Calculated properties

GeZrO3 in #160; r²SCAN (remark: doubtful: two programs disagree under PBEsol); electron effective mass 1.12 electron masses
In3Al3Sb4As2 in P3m1; MVS; electron effective mass 0.14 electron masses